DFT results

[r²SCAN] tetragonal Al4CoRh3 (#123), Pb_Al (8-fold site), substitution level 1/16: electronic DOS in a window of about ±0.4 eV centered on the Fermi energy = 0.305 states/eV per atom, spin polarization around the Fermi energy = 24.10 %, largest on-site spin moment = 0.835 Bohr magnetons
[rev-vdW-DF2] Pt7SnSb2 (I4/mmm): electronic DOS in a window of about ±0.2 eV centered on the Fermi energy = 0.246 states/eV per atom
[GGA-PBEsol] (110)-oriented tetragonal Mn2NbZr surface (#123), film 6.5 angstroms in thickness: specific surface energy = 2.4 J m⁻²
[r²SCAN] (0001)-oriented hexagonal Zn3Zr surface (#194), film 10.8 angstroms in thickness: electron work function = 3.9 eV
[HSE12s] Fe5Pd (P2/m): electronic DOS in a window of about ±0.4 eV centered on the Fermi energy = 0.370 states/eV per atom, spin polarization around the Fermi energy = -38.37 %, largest on-site spin moment = 3.514 Bohr magnetons
[PET-OMAD-S (machine-learned potential)] Ag4Sn2Se5 (C2/m), Sb substituting for Sn, 1 in 6: substitutional energy = 0.4 eV
[r²SCAN] (100)-oriented tetragonal Zn4Pt2Ba surface (#136), film 11.8 angstroms in thickness: specific surface energy = 1.1 J m⁻²
[LDA] trigonal Sn2Hf2S3Se5 (#156), neutral Sn_Hf (site 1 of 2), 36-atom cell, μi = μi(pure element) (remark: doubtful: it includes the strain energy of another functional's geometry): ΔEf = 3.8 eV